Computed values

| Crystal | Symmetry | System | Theory | Result |
|---|---|---|---|---|
| γ′-Fe4C | Pm-3m | - | DFT-PBE | electronic density of states near the Fermi level (within about 0.2 eV) 1.023 states/eV per atom; degree of spin polarisation around EF -71.89 %; highest spin magnetic moment among all atomic sites 2.803 μB; modulus of rigidity (Hill average) 49.89 GPa; Young's modulus (Voigt–Reuss–Hill average) 139.8 GPa; second-order elastic constant C11 376.1 GPa |
| hcp Sn | - | at 1.5 GPa | DFT-PBE | electronic density of states near the Fermi level (within about 0.2 eV) 0.514 states/eV per atom |